Calculated properties

compound & system & method & remark & result \\
\hline
tetragonal SnP & - & TASK & not checked against measurements & product of bulk resistivity and electron mean free path for current along a, with constant mean free path 9.03 ×10⁻¹⁶ Ω m²; ρλ along the c axis at constant λ 75.5 ×10⁻¹⁶ Ω m²; (ρ₀λ)_avg, average over transport directions, constant mean free path 12.8 ×10⁻¹⁶ Ω m² \\
Zn diffusion along the Σ5 (310)[001] symmetric tilt grain boundary in fcc Cu & - & r2SCAN meta-GGA & this method missed its lab check & Em of the substitutional Zn–Cu vacancy pair along [001] 0.65 eV; Em of the substitutional Zn–Cu vacancy pair along [1-30] 0.75 eV; Zn interstitial(cy) migration barrier along [001] 0.50 eV \\
OH-terminated amorphous SiO2 (4.1 OH nm⁻²) & band of the antisymmetric deformation of CH3 bonded to Si (4 modes per cell) at the reacting site after the step O-H* + SiMe3(NMe2) → O-SiMe2(NMe2)* + CH4, slab model with a cell area of 1.5 nm² & r²SCAN+rVV10 & such values missed their lab check in r2SCAN+rVV10; one small patch, and a learned potential made the glass; noisy force constants; the product may have lower forms & ω_harm (intensity-weighted mean) 1445 cm^-1; harmonic vibrational frequency upon H-to-D isotopic substitution 1042 cm^-1 \\
ferroelectric orthorhombic HfO2 & In(Hf) & HSE06 hybrid DFT & this charge state isn't settled & shortest In–O bond length, q = +1 2.03 Å; In displacement from the ideal lattice site, charge state +1 0.29 Å; shortest In–O bond length, q = -1 2.08 Å; In displacement from the ideal lattice site, charge state -1 0.06 Å; shortest In–O bond length, q = -3 2.14 Å; In displacement from the ideal lattice site, charge state -3 0.23 Å \\